K2ZrWO6 [P4/mmm], at 9 GPa | DFT (r2SCAN) | mean density of states in a window of roughly ±0.2 eV centred on E_F 0.091 states/eV per atom
Ti2NTe [Pmm2, No. 25], using the Hf2NTe cell parameters | LAK | mean density of states in a window of roughly ±0.2 eV centred on E_F 0.469 states/eV per atom | spin polarisation in the vicinity of the Fermi level -3.61 % | maximum site-projected spin moment 0.748 Bohr magnetons
InAlO3 [Pm-3m] | DFT (r2SCAN) | mean density of states in a window of roughly ±0.2 eV centred on E_F 0.162 states/eV per atom | Hill-averaged shear modulus G_H 102.5 GPa | polycrystalline Young's modulus (Hill) 263.7 GPa | elastic constant C11 322.9 GPa | elastic constant C12 147.2 GPa | elastic constant C44 113.6 GPa
δ′-Ti2N [I41/amd], -0.5% biaxial strain in the (100) plane | DFT (LDA) | mean density of states in a window of roughly ±0.2 eV centred on E_F 0.433 states/eV per atom